Computed values

HSE06 on r²SCAN geometries predicts that a Zn atom (bonded to 4 O at 1.91 to 2.02 Å) in amorphous multicomponent oxide with In, Ga and Zn cations in a mole ratio of 2:1:3 (pristine, quenched model 2) (remark: such values missed their lab check; a learned potential made the glass; the sign means little, as η is near 1) has a C_Q(⁶⁷Zn) of -13.3 MHz.